{"formula": "YAgSi", "sg": "P63mc", "xc": "r2SCAN", "calculated energy gap [eV]": 0.0}
{"formula": "YRhPt", "sg": "Imma", "case": "at the lattice parameters of LaRhPt", "xc": "HSE12s", "density of electronic states g(E) within roughly 0.2 eV on either side of the Fermi level [states/eV per atom]": 0.770}
{"formula": "In2Ga4AsP3BiSb", "sg": "C2", "xc": "PET-OMAD-S (machine-learned potential)", "polycrystalline shear modulus in the Voigt-Reuss-Hill approximation [GPa]": 25.53, "isotropic Young's modulus in the Voigt–Reuss–Hill (VRH) scheme [GPa]": 66.83, "highest Γ-point phonon frequency of the simulation cell [cm⁻¹]": 326.2, "mixing enthalpy with respect to C2 In2Ga4AsP3Sb2 and C2 In2Ga4AsP3Bi2 [meV atom⁻¹]": 2.760, "ν_H": 0.309, "longitudinal sound velocity v_l (polycrystalline) [km s⁻¹]": 4.088}
{"formula": "Bi2O2S (bismuth oxysulfide)", "sg": "C2/c", "xc": "SevenNet-l3i5 (machine-learned potential)", "mean atomic volume [A^3/atom]": 19}
{"formula": "CdHg2Zn2Se5", "sg": "I-4m2", "case": "-2% biaxial strain in the (001) plane", "xc": "CAM-B3LYP", "calculated energy gap [eV]": 3.2}
{"formula": "LuHOSe", "sg": "P21/m", "xc": "r2SCAN+D3(BJ)", "electron effective mass [m0]": 1.35}
{"formula": "Hf2ZrCN2", "sg": "P3m1", "case": "uniaxial [11-20] strain of +3%", "xc": "rev-vdW-DF2", "calculated energy gap [eV]": 0.0}
{"formula": "HfZrBr8", "sg": "P2", "xc": "rVV10", "formation energy per atom [eV atom⁻¹]": -1.7}
{"formula": "Mn2Fe", "sg": "C2/c", "xc": "HSE03", "mean atomic volume [A^3/atom]": 10}
{"formula": "Ca2CdZnTe4", "sg": "I-4", "xc": "DD-RSH-CAM", "calculated direct band gap [eV]": 3.242}
{"formula": "LuCuSnS3", "sg": "P21/m", "xc": "PBEsol", "lowest q = 0 optical phonon frequency ν_opt (minus sign if imaginary) [cm⁻¹]": 35.72, "relative permittivity ε_r (electronic contribution, averaged over directions)": 10.77, "n_∞ (orientational average)": 3.282}
{"formula": "K3Ag3As2", "sg": "R-3m", "xc": "r2SCAN", "lowest q = 0 optical phonon frequency ν_opt (minus sign if imaginary) [cm⁻¹]": 64.04, "relative permittivity ε_r (electronic contribution, averaged over directions)": 7.243, "n_∞ (orientational average)": 2.691}
{"formula": "ZrGeO4 (zirconium germanate)", "sg": "I41/amd", "xc": "r2SCAN", "lowest q = 0 optical phonon frequency ν_opt (minus sign if imaginary) [cm⁻¹]": 109.4, "orientation-averaged phonon thermal conductivity at 300 K [W m-1 K-1]": 13.99, "lattice thermal conductivity perpendicular to the c axis at 300 K [W m-1 K-1]": 13.21, "c-axis lattice thermal conductivity at 300 K [W m-1 K-1]": 15.57, "directionally averaged lattice thermal conductivity at 300 K without isotope scattering [W m-1 K-1]": 14.22}
{"formula": "ZrTe2S6", "sg": "C2/m", "case": "(001) in-plane biaxial strain of -3%, no out-of-plane cell relaxation", "xc": "r2SCAN+D3(BJ)", "strain-induced change in total energy [meV atom⁻¹]": 12.57, "mean in-plane stress (negative in compression) [GPa]": -2.994}
{"formula": "CaZnRuSi2", "sg": "I-4m2", "xc": "rSCAN", "density of electronic states g(E) within roughly 0.2 eV on either side of the Fermi level [states/eV per atom]": 0.479}
{"formula": "Mg4ZnTe5", "sg": "R3m", "xc": "PBEsol", "lowest q = 0 optical phonon frequency ν_opt (minus sign if imaginary) [cm⁻¹]": 23.19}
{"formula": "MgSiPSb", "sg": "I212121", "xc": "MACE-MPA-0+D3(BJ) (machine-learned potential)", "polycrystalline shear modulus in the Voigt-Reuss-Hill approximation [GPa]": 19.04, "isotropic Young's modulus in the Voigt–Reuss–Hill (VRH) scheme [GPa]": 51.92, "ν_H": 0.364, "longitudinal sound velocity v_l (polycrystalline) [km s⁻¹]": 5.025, "polycrystalline shear wave velocity [km s⁻¹]": 2.326, "Θ_D (elastic) [K]": 269.7}
{"formula": "TaVTi4Ga2", "sg": "I4/mmm", "case": "under biaxial strain of +1% in the (001) plane", "xc": "PBEsol+DMFT", "largest long-lived d-shell local moment in the paramagnetic state [μ_B]": 1.372, "maximum short-time (τ = 0) d-shell moment [μ_B]": 2.244, "m*/m_band": 1.716}
{"formula": "TiAl3-type VPd3", "case": "under biaxial strain of -1% in the (001) plane", "xc": "MACE-MPA-0 (machine-learned potential)", "strain-induced change in total energy [meV atom⁻¹]": 2.169, "mean in-plane stress (negative in compression) [GPa]": -2.411}
{"formula": "VFe2Ni", "sg": "R-3m", "xc": "PBEsol", "mean atomic volume [A^3/atom]": 11}
{"formula": "Ge7Si3", "sg": "R3m", "xc": "optB86b-vdW", "calculated energy gap [eV]": 0.3}
{"formula": "YHfInGa", "sg": "F-43m", "xc": "LDA", "density of electronic states g(E) within roughly 0.2 eV on either side of the Fermi level [states/eV per atom]": 0.995, "⟨v_F⟩ [10⁵ m/s]": 3.593}
{"formula": "RhAl3", "sg": "P4/nmm", "xc": "MS2", "density of electronic states g(E) within roughly 0.2 eV on either side of the Fermi level [states/eV per atom]": 0.416}
{"formula": "BeZn3At8", "sg": "C2", "xc": "optB86b-vdW", "electron effective mass [m0]": 0.46}